hybrid DFT (HSE06) run on beta-gallium sesquioxide (space group C2/m), Cl_O-Ca_Ga pair, charge +1, spin 1/2, on the O site with 3 Ga at a mean 1.91 Å and the Ga site with 6 O at a mean 2.00 Å, about C1 symmetry, nucleus: Cl with 2 Ga at 2.24 to 2.41 Å and 1 Ca at 2.55 Å, part of the defect, 3.39 Å from the atom with the most spin finished: eQV_zz/h for ³⁵Cl = -20.3 MHz, η = 0.60, Voronoi atomic spin population ρ = 0.000 electrons
r²SCAN on HSE06 geometries run on 4H-carborundum, Ti_Si-Cl_C pair, 4H polytype, charge 0, spin 1/2, on the quasi-cubic site of C and the quasi-cubic site of Si, about Cs symmetry, nucleus: Cl with 2 Si at 2.22 to 2.24 Å and 1 Ti at 2.41 Å, part of the defect, 2.41 Å from the atom with the most spin (remark: the ground state is unsure) finished: eQV_zz/h for ³⁵Cl = 19.6 MHz, Voronoi atomic spin population ρ = 0.032 electrons